compound & space group & method & formation energy [eV per atom] \\
\hline
SrCu₂In₅ & C2/m & DFT-PBEsol & -0.20 \\